Crystal  Space group  System  Functional  Remark  Result
Na3Sc8Zr3S16  R3m  -  r²SCAN  -  atomic volume 20.1 Å³/atom
Ca2Ge4O9  P-1  -  r²SCAN  -  ρ 4.05 g cm⁻³; energy above the lowest-energy combination of other phases 57 meV atom⁻¹; atomisation energy per atom 5.21 eV/atom
elpasolite Cs2LiLuCl6  -  -  r²SCAN  -  atomic volume 28.2 Å³/atom
Pb2Ir2O7 pyrochlore  -  Vac_O (q = 0) center  r²SCAN  -  total magnetic moment change ΔM upon vacancy formation 0.00 μ_B
NaLi5Mo2Te3Se4  #149  -  r2SCAN+rVV10  -  bulk modulus K 29 GPa
Zn24S23(031) slab  #6  -  DFT-LDA  may be polar  surface energy γ 0.76 J m-2
Pd5ZnSe  #123  -  r²SCAN  -  bulk modulus K 152 GPa
Sc5C2O3  #12  -  r²SCAN  -  atomic volume 11.7 Å³/atom
Cu3PS4  #121  -  r²SCAN  -  net spin moment 0.00 Bohr magnetons per atom
Cu3Ta7O19  #176  -  r2SCAN+U  -  ΔEf -2.78 eV/atom
LiAc3MnO6  #167  -  r2SCAN0  -  calculated VBM–CBM gap 5.28 eV
Co3Cu6Ag2Au2Al6  #139  -  r²SCAN  -  ρ 8.87 g cm⁻³; energy above the lowest-energy combination of other phases 25 meV atom⁻¹; atomisation energy per atom 4.06 eV/atom; N(EF) 0.24 per eV per atom
ZrCuGe  #139  -  GGA-PBEsol  -  average formation energy E_f for a vacancy set 2.41 eV
IrPSe  P213  -  r2SCAN+rVV10  -  modulus of rigidity 127 GPa; Young modulus 312 GPa
Cs2Ag3Cu3Ge8Si6S24  #3  -  r2SCAN+rVV10  -  bulk modulus K 41 GPa
La2MnO4(100) slab  #138  alt. termination  r2SCAN+U  -  surface energy γ 0.83 J m-2